DFT results

wurtzite GaN co-doped with Ca (16.7% of cation sites) and Si (16.7% of cation sites), (0001) film, εxx = εyy = 0%, single SQS cell (Ga32Ca8Si8N48) by DFT (PBEsol) (remark: the same calculation in r2SCAN+rVV10 missed its lab check) -> optical dielectric constant normal to the c-axis 5.82, out-of-plane optical dielectric constant (parallel to c) 5.93